At the HSE06 on r2SCAN geometries level, an In atom (bonded to 5 O and 1 H; to 6 O without the defect; 1.91 Å from the defect) at an O vacancy holding one H (charge +1; as H on metal; the missing O was bonded to 1 In and 3 Zn; nearest metals Zn at 1.9 Å, In at 1.9 Å, Zn at 2.0 Å, Zn at 3.1 Å and Zn at 3.2 Å) in reduced-density amorphous InGaZnO4 (ρ = 4.75 g cm⁻³) (remark: such values missed their lab check, which had only other elements; a learned potential made the glass) shows a C_Q (e²qQ/h) of ¹¹⁵In of -131 MHz.